Q: What does r2SCAN+rVV10 give for BaLaSi2 (Cmcm)?
A: The density of states within about 0.2 eV of the Fermi level is 0.663 states/eV per atom.

Q: What does r2SCAN meta-GGA give for the rhombohedral Pd3NiSb8(0001) surface (#148) (film thickness 11.1 Å)?
A: The density of states within about 0.2 eV of the Fermi level is 0.402 states/eV per atom.